## ReMnGe2 (R3)
r²SCAN results
formation energy: -0.02 eV per atom

## GaBa2Se3 (P2_1)
r²SCAN results
formation energy: -1.81 eV per atom